- α-quartz SiO2(0001) surface at a geminal hydroxyl coverage of 9.7 nm⁻², Cl atom (in Cl3Hf; bonded to Hf; one of 3 alike) of the adsorbed product of the step O-H* + HfCl4 → O-HfCl3* + HCl, at a coverage of 0.70/nm²: r2SCAN+rVV10 (remark: the product may have lower forms) interatomic distance between bonded Cl and Hf atoms 2.33 Å, vertical offset Δz from the highest non-H atom of the pre-adsorption surface 2.4 Å